ordered Hf0.25Zr0.75Bi (No. 59), neutral zirconium vacancy (next to 6 Bi, 1 Hf and 3 Zr), 32-atom cell
functional: GGA-PBEsol
DOS near EF (about ±0.4 eV): 0.628 states/eV per atom

gersdorffite (nickel arsenic sulfide) (No. 198), neutral nickel vacancy, 24-atom cell
functional: r2SCAN meta-GGA
DOS near EF (about ±0.4 eV): 0.392 states/eV per atom

WVS2Te2 (P-6m2), In substituting for V, 1 in 4
functional: rev-vdW-DF2
DOS near EF (about ±0.4 eV): 0.617 states/eV per atom
spin polarization near EF: 13.58 %
net spin magnetic moment per cell: 3.177 μ_B
maximum atom-resolved spin moment: 1.060 μ_B

In3NiSc4 (No. 123), neutral scandium vacancy (13-fold site), 32-atom cell
functional: r2SCAN+rVV10
DOS near EF (about ±0.4 eV): 0.559 states/eV per atom
spin polarization near EF: 20.46 %
maximum atom-resolved spin moment: 0.499 μ_B